Calculated properties

| Formula | Symmetry | System | Method | Result |
|---|---|---|---|---|
| trigonal magnesium phosphide (Mg₃P₂) | #164 | - | PET-OMAD-S (machine-learned potential) | lowest optical phonon frequency at Γ (imaginary shown as negative) 155.5 1/cm |
| karelianite (vanadium sesquioxide) | - | -1.2% biaxial strain in the (10-10) plane | r²SCAN | lowest optical phonon frequency at Γ (imaginary shown as negative) 137.0 1/cm |
| rhombohedral ordered GaP₀.₆Sb₀.₄ | #160 | +3% biaxial strain in the (11-20) plane | GGA-PBEsol | lowest optical phonon frequency at Γ (imaginary shown as negative) 38.28 1/cm |
| HgAsAlSeTe3 | P1 | - | r²SCAN | lowest optical phonon frequency at Γ (imaginary shown as negative) 32.09 1/cm |
| MnP-type PdSi | Pnma | - | GGA-PBEsol | lowest optical phonon frequency at Γ (imaginary shown as negative) 94.40 1/cm |
| Ti3Zn2Ga | P4/mmm | +0.75% biaxial strain in the (001) plane | HISS | lowest optical phonon frequency at Γ (imaginary shown as negative) 103.7 1/cm |
| YZrIr2Al | I-4m2 | +2.4% uniaxial strain along [001], other dimensions held | PET-OMat-S (machine-learned potential) | lowest optical phonon frequency at Γ (imaginary shown as negative) 80.46 1/cm |
| orthorhombic W₄TaMo | #65 | - | HSE | lowest optical phonon frequency at Γ (imaginary shown as negative) 153.2 1/cm |
| CdZn2S2Se | I-4m2 | - | GGA-PBEsol | lowest optical phonon frequency at Γ (imaginary shown as negative) 59.32 1/cm; average κ_L at room temperature 12.35 W/(m·K); κ_L perpendicular to c at room temperature 13.27 W/(m·K); orientation-averaged phonon thermal conductivity at room temperature for isotopically pure material 12.88 W/(m·K) |
| WC-type zirconium monosulfide | - | +1% biaxial strain in the (10-10) plane | GGA-PBEsol | lowest optical phonon frequency at Γ (imaginary shown as negative) 306.6 1/cm |
| monoclinic H₂Pb₂SOI₂ | #8 | - | r2SCAN+rVV10 | lowest optical phonon frequency at Γ (imaginary shown as negative) 19.92 1/cm |
| orthorhombic Au₃Mo | #59 | - | EAM (force field) | lowest optical phonon frequency at Γ (imaginary shown as negative) 48.88 1/cm |